DFT results

r2SCAN+rVV10 predicts that W2MoTe2Se4 (P-6m2, #187) has an electrons per atom (filled shells, W 5d) of 5.0, a band centre from the valence band top (filled shells, W 5d) of -3.34 eV, an electrons per atom (filled shells, Mo 4d) of 5.5, a band centre from the valence band top (filled shells, Mo 4d) of -2.29 eV, an electrons per atom (filled shells, Te 5s) of 1.8 and a band centre from the valence band top (filled shells, Te 5s) of -11.32 eV.
r2SCAN+rVV10 predicts that Ba2InBiO (P21/m) has a mean Bader basin volume (Ba) of 30.3 Å³, a mean Bader basin volume (In) of 34.1 Å³, a mean Bader basin volume (Bi) of 51.2 Å³ and a mean Bader basin volume (O) of 18.2 Å³.
r²SCAN gives Fr2Be3S4 (Ibam, #72) a nearest neighbours (Be–S) of 2.15 Å and a nearest neighbours (Fr–S) of 3.55 Å.
HSE gives LaMg3Sb3 (R-3, #148) a calculated least direct gap of 1.75 eV, a calculated band gap with spin-orbit coupling of 0.97 eV and a calculated least direct gap with spin-orbit coupling of 1.67 eV.
r²SCAN predicts that La2AuSn (P21/m, #11) has a states at the Fermi level per eV per atom of its element (La 5d) of 1.18, a states at the Fermi level per eV per atom of its element (La 4f) of 0.097, a states at the Fermi level per eV per atom of its element (Au 5d) of 0.074, a states at the Fermi level per eV per atom of its element (Sn 5s) of 0.016 and a states at the Fermi level per eV per atom of its element (Sn 5p) of 0.32.
r2SCAN+rVV10 predicts that C15H12N2O (P-1, #2) has an energy above hull of 209 meV/atom, a cohesive energy of 5.24 eV/atom and a density of 1.39 g/cm³.
r²SCAN gives FeNi9In2 (P4/mmm, #123) a plasma frequency of 4.25 eV, a rms Fermi velocity of 4.05 ×10⁵ m/s, a resistivity times mean free path of 14.2 ×10⁻¹⁶ Ω m², a lowest plasma frequency of 3.87 eV, a highest plasma frequency of 4.43 eV and a resistivity times mean free path along best axis of 13.1 ×10⁻¹⁶ Ω m².
r²SCAN predicts that ScMgGa2 (P4/mmm, #123) (remark: metallic, and in good metals electrons carry most of the heat) has a bulk over shear modulus of 1.22, a longitudinal sound speed of 5.68 km/s, a transverse sound speed of 3.55 km/s, a mean sound speed of 3.91 km/s, a Debye temperature of 445 K and a minimum lattice thermal conductivity of 1.0 W/(m K).
r²SCAN gives PdPtAu14 (Amm2, #38) a plasma frequency of 6.92 eV, a rms Fermi velocity of 10.4 ×10⁵ m/s, a resistivity times mean free path of 11.1 ×10⁻¹⁶ Ω m², a lowest plasma frequency of 6.24 eV, a highest plasma frequency of 7.50 eV and a resistivity times mean free path along best axis of 9.72 ×10⁻¹⁶ Ω m².
r²SCAN gives BaNiSnGe2 (I4mm, #107) a calculated band gap with spin-orbit coupling of 0.00 eV.
r2SCAN+rVV10 gives C15H12N4 (P-1) an elastic constant (C24) of -1.2 GPa, an elastic constant (C25) of -2.3 GPa, an elastic constant (C26) of -3.9 GPa, an elastic constant (C34) of 0.7 GPa, an elastic constant (C35) of -3.8 GPa and an elastic constant (C36) of -1.2 GPa.
r²SCAN predicts that SrNiGa (P4/nmm, #129) has a field gradient Vzz (Sr) of -0.55 ×10²¹ V/m², a field gradient's asymmetry (Sr) of 0.00, a quadrupole coupling size (Sr) of 4.08 MHz, a highest NQR line (Sr) of 0.679 MHz, a field gradient Vzz (Ni) of 2.01 ×10²¹ V/m² and a field gradient's asymmetry (Ni) of 0.00.